Simulation summary

formula, space group, case, functional, remark, result
monoclinic ordered Ga0.375Al0.625P0.125As0.875, Pm, -, HSE, -, minimum distance from P to its nearest neighbors 2.380 angstrom; maximum distance from P to its first-shell neighbors 2.414 angstrom
C10H10F6IN2P, C2/m, -, r2SCAN+D3(BJ), -, minimum distance from P to its nearest neighbors 1.618 angstrom; maximum distance from P to its first-shell neighbors 1.619 angstrom
monoclinic MoPO5, C2/c, under 8 GPa pressure, r²SCAN, doubtful, minimum distance from P to its nearest neighbors 1.514 angstrom
monoclinic ordered Al0.25In0.5Ga0.25P0.75Sb0.25, Pm, -, HSE, -, minimum distance from P to its nearest neighbors 2.360 angstrom; maximum distance from P to its first-shell neighbors 2.641 angstrom